Computed values

| formula | system | theory | remark | reaction energy (each species adsorbed separately) [eV] |
|---|---|---|---|---|
| step CH4* → CH3* + H* on CH3-precovered NiSi(111) (Ni/Si termination, 5.2 CH3 nm⁻²) | 1.16 nm² cell | rev-vdW-DF2 | not checked against measurements | 0.94 |